Computed values

Zr(HPO₄)F₂ (P1̄)
functional: r2SCAN+rVV10
E_f: -2.89 eV atom⁻¹